First-principles data

Formula; Symmetry; Method; Remark; E_f [eV/atom]
orthorhombic Rh5Hf3; Pbam, orthorhombic; PET-OMAD-S (machine-learned potential); -; -0.90
cubic Ir4ScMg; F-43m, cubic; MACE-MPA-0 (machine-learned potential); -; -0.48
RuFe2AlC; P4/mmm; HSE06; doubtful: it includes the strain energy of another functional's geometry; -0.03
tetragonal PtHf8; I4/mmm, tetragonal; r2SCAN+D3(BJ)-ATM; -; -0.12
tetragonal Ni3PtFe2Re4; P4mm, tetragonal; rMS-RPBEl; doubtful: it includes the strain energy of another functional's geometry; 0.11
trigonal Al2Zn2MgCa; P-3m1, trigonal; TM; doubtful: it includes the strain energy of another functional's geometry; -0.12
Ti3NbCu3; R3m; PBEsol; -; 0.13
monoclinic GaMn16Ge; C2/m, monoclinic; PET-OMat-S (machine-learned potential); -; -0.03
monoclinic ordered Al2Te0.5Se2.5; C2, monoclinic; MACE-MPA-0 (machine-learned potential); -; -0.68
ScNiNS; P4/mmm; PET-OMat-S (machine-learned potential); -; -0.85
orthorhombic H5NCl2; Imm2, orthorhombic; r2SCAN+D3(BJ); -; -0.68
Mn2Rh3Sb; P-3m1; vdW-DF-C09; -; -0.18
tetragonal Pd5ScSb; P4/mmm, tetragonal; RPA@r2SCAN; -; -0.73
trigonal Ga3Se2S; P3m1, trigonal; rev-vdW-DF2; -; -0.61
orthorhombic Hg3CdSTe3; Pmm2, orthorhombic; LDA; doubtful: it includes the strain energy of another functional's geometry; -0.23
cubic boron monoselenide (BSe); Fm-3m, cubic; RPA@r2SCAN; -; 0.90